gas-phase dissociation GeCl2(OEt) → GeCl(OEt) + Cl by PBE0-D3(BJ)//ωB97X-D3(BJ) (remark: not checked against measurements) → D_0 1.95 eV
gas-phase dissociation RuCp(SiH3)(CO)2 → Ru(SiH3)(CO)2 + Cp by r2SCAN-D4//ωB97X-D3(BJ) (remark: not checked against measurements) → D_0 4.50 eV
dissociation of gaseous Ir(PF3)3 into Ir(PF3)2 and PF3 by r2SCAN-D4//ωB97X-D3(BJ) (remark: not checked against measurements) → D_0 2.07 eV
gas-phase dissociation Rh(hfac)(cod) → Rh(cod) + hfac, cod: 1,5-cyclooctadiene, hfac: hexafluoroacetylacetonato by ωB97M-V//ωB97X-D3(BJ) (remark: not checked against measurements) → D_0 4.70 eV
gas-phase dissociation AlMe(nBu) → Al(nBu) + CH3 by B2GP-PLYP-D3(BJ)//ωB97X-D3(BJ) (remark: not checked against measurements) → D_0 1.89 eV
the gas-phase dissociation n-C3F7 → C3F6 + F, parent molecule: heptafluoropropyl radical by B2GP-PLYP-D3(BJ)//ωB97X-D3(BJ) (remark: not checked against measurements) → D_0 2.48 eV
the gas-phase dissociation TiCl(OH)2 → TiCl(OH) + OH by ωB97M-V//ωB97X-D3(BJ) (remark: not checked against measurements) → D_0 4.98 eV
gas-phase dissociation SiCl3(acac) → SiCl3 + acac, acac: acetylacetonato by B2GP-PLYP-D3(BJ)//ωB97X-D3(BJ) (remark: not checked against measurements) → D_0 4.22 eV
unimolecular decomposition of AsCl2Br(g) to AsClBr(g) and Cl(g) by ωB97M-V//ωB97X-D3(BJ) (remark: not checked against measurements) → D_0 3.12 eV
gas-phase dissociation Ta(NtBu)Cl → Ta(NtBu) + Cl by r2SCAN-D4//ωB97X-D3(BJ) (remark: not checked against measurements) → D_0 4.82 eV
unimolecular decomposition of CH2FCF3(g) to CH2FCF2(g) and F(g), parent molecule: 1,1,1,2-tetrafluoroethane by r2SCAN-D4//ωB97X-D3(BJ) (remark: not checked against measurements) → D_0 5.21 eV
gas-phase dissociation PH2Ph → PHPh + H by r2SCAN-D4//ωB97X-D3(BJ) (remark: not checked against measurements) → D_0 3.06 eV